| compound | symmetry | system | functional | remark | ΔH_f [eV atom⁻¹] |
|---|---|---|---|---|---|
| HfNbSe3Te | Pm | - | DFT (LDA) | doubtful: it includes the strain energy of another functional's geometry | -1.0 |
| MnFe3Ni6 | P21/m | - | DFT (PBEsol) | - | 0.0 |
| Zr8Ga3Co | P422 | - | DFT (PBEsol) | - | -0.4 |
| CsRbAg6S4 | C2/m | - | DFT (r2SCAN) | - | -0.5 |
| RbCdInI5Br | P1 | - | MACE-MPA-0+D3(BJ) (machine-learned potential) | doubtful: it relaxed to a cell whose proportions differ from the given one's by over 8% | -1.1 |
| Hf2Ta2S3Se5 | Pm | 2D form, thickness 1 layer | r2SCAN+D3(BJ) | - | -1.2 |
| B6P5N | P-62m | - | RPA@r2SCAN | - | -0.1 |
| PbGeSi16C2 | Cm | - | DFT (r2SCAN) | doubtful: it includes the strain energy of another functional's geometry | 0.3 |
| TaNb4Fe | C2/m | - | hybrid DFT (HSE06) | - | 0.1 |
| Y2Co3RhB4C2 | C222 | - | DFT (r2SCAN) | - | -0.5 |
| orthorhombic LaTiO3 | Pnma | - | DFT (r2SCAN) | - | -3.5 |
| TaPt2Pd | Pmmn | - | DFT (PBEsol) | - | -0.7 |
| SrYAuSe3 | P21/m | - | r2SCAN+D3(BJ) | - | -1.7 |
| Hf2TaS4Se2 | C2/m | sheet, 1 layer | PET-OMAD-S (machine-learned potential) | doubtful: it includes the strain energy of another functional's geometry | -1.3 |
| Ag2GeTe3 | Cmc21 | - | hybrid DFT (HSE06) | - | -0.1 |
| Sc4AuSe3 | P2/c | - | r2SCAN+SOC | doubtful: it includes the strain energy of another functional's geometry | -1.6 |
| Ba4SSe3 | R-3m | - | DFT (LDA) | doubtful: it includes the strain energy of another functional's geometry | -2.3 |
| SrZn2F6 | P-31m | - | hybrid DFT (HSE06) | - | -3.0 |
| Nb2Sn3S7Se3 | Cm | - | SG4 | doubtful: it includes the strain energy of another functional's geometry | -0.6 |
| In2SeS | P63mc | - | rVV10 | - | -0.5 |
| Sc5ZrIn4 | P4/mmm | - | hybrid DFT (HSE06) | doubtful: it includes the strain energy of another functional's geometry | -0.4 |
| PtAu2Zn | P4mm | - | PET-OMAD-S (machine-learned potential) | - | -0.2 |
| KTlSe2 | I4/mcm | - | r2SCAN+D3(BJ)-ATM | - | -0.8 |
| ZrCuSn | P-6m2 | - | PET-MAD-S 1.6 (machine-learned potential) | - | -0.4 |